Simulation summary

Task: estimate the GGA-PBEsol result for orthorhombic Ti₃Ru₄Ge₄ (Immm).
Answer: heat of formation -0.42 eV/atom